Formula	Symmetry	System	Functional	Remark	Result
BaAuSn3	I4mm	(100) surface	r2SCAN	-	work function 3.66 eV
MgAu7	No. 225	-	r2SCAN+rVV10	-	formation energy -0.17 eV/atom
Ti6InBi	Amm2	(001) surface	r2SCAN	on the Bi side of (001), with the saddle 2.84 eV below the gas	barrier to splitting gaseous CO2 in r2SCAN 0.00 eV
Na2MgSnTe4	No. 5	-	r2SCAN+rVV10	-	shear modulus 11 GPa; Young's modulus 26 GPa